Simulation summary

According to r2SCAN meta-GGA, As₂O in No. 59 has a magnetization M of 0.00 μ_B/atom. At the HSE06 hybrid DFT level, BiPaO₄ in No. 166 shows a theoretical Eg (direct) of 4.32 eV. At the r2SCAN meta-GGA level, ScFe₄Si₂ in No. 58 shows a frequency of the highest optical mode at q = 0 neglecting LO–TO splitting of 424 cm⁻¹, a lowest optical phonon frequency of 149 cm⁻¹ and an in-phase vibration frequency of Sc and its periodic replicas of 206 cm⁻¹. According to HSE06 hybrid DFT, PbAl₂I₈ in No. 13 has a theoretical Eg of 3.64 eV. At the r2SCAN meta-GGA level, LaPtGe₂ in No. 63 shows a V/N of 21.2 A^3/atom. According to r2SCAN meta-GGA, ScMgGe in No. 62 has a V/N of 19.5 A^3/atom. At the r2SCAN meta-GGA level, defect chalcopyrite CdGa2S4 in I-4 shows a theoretical Kane parameter Ep for the transition across the lowest direct bandgap of 9.41 eV and a theoretical energy of the absorption threshold above the fundamental gap of 0.04 eV. At the r2SCAN meta-GGA level, Cs₂WO₄ in No. 122 shows a V/N of 22.7 A^3/atom. According to PBEsol, Reuss's bound at 300 K, ZnHf(BO3)2 in R-3 has a BR (300 K, PBEsol) of 149 GPa. At the r2SCAN meta-GGA level, Pd₃Ge in No. 55 shows a formation energy per atom of -0.29 eV/atom. At the r2SCAN+D4 level, AcHO in R-3m shows a mass density of 7.76 g/cc and an energy above the lowest-energy combination of other phases of -39 meV per atom. According to r2SCAN meta-GGA, Li₂In₃ in No. 129 has a V/N of 21.0 A^3/atom. According to r2SCAN meta-GGA, Tl₄BeO₂F₂ in No. 5 has a magnetization M of 0.00 μ_B/atom. At the r2SCAN+rVV10 level, Ba(OCN)I in Pnma shows a formation energy per atom of -1.56 eV/atom. At the G0W0 from r2SCAN level, cubic perovskite BaSnO₃ (start: r²SCAN) shows a smallest direct quasiparticle gap from G0W0 on top of r2SCAN of 3.57 eV and an energy difference between the lowest direct and fundamental quasiparticle gaps (G₀W₀, r²SCAN starting point) of 0.46 eV. Measurements on it find a smallest direct gap of 3.5 eV (cubic perovskite, approximate). At the RPBE level, ordered K₀.₅Na₀.₅NO₂ in No. 12 (compare: mixture) shows an electronic band gap from the Hammer–Hansen–Nørskov (RPBE) functional of 2.51 eV. According to r2SCAN meta-GGA, GdCo₂B₆ in No. 71 has a G-modulus of 154.4 GPa. At the r2SCAN+rVV10, from the Fermi surface level, LuTaCN in No. 129 shows a mean intraband plasma frequency of 4.63 eV. According to DFT (PBE), ZrGeO4 in P-421m has a formation energy per atom of -2.39 eV/atom. At the r2SCAN meta-GGA level, HfAu4 in I4/m shows a V/N of 17.8 A^3/atom. According to r2SCAN+rVV10, CoScTe in No. 216 has a formation energy per atom of -0.79 eV/atom. According to r2SCAN meta-GGA, CsInO₂ in No. 194 has a mass density of 6.85 g/cc, an energy above the lowest-energy combination of other phases of 43 meV per atom and a cohesive energy of 3.83 eV/atom. At the r2SCAN+rVV10 level, NaTlIn2Se4 in I422 shows a formation energy per atom of -0.81 eV/atom. At the r2SCAN meta-GGA level, RhTeCl in C2/m shows an electron density-of-states effective mass of 1.66 m₀, an effective electron mass mn* in the direction of lowest mass of 0.43 m₀, an electron effective mass in the heaviest direction of 0.79 m₀, an energy separation to the next conduction band at the CBM of 0.53 eV, a valence-band DOS effective mass of 2.37 m₀ and a smallest principal effective mass of holes of 0.65 m₀.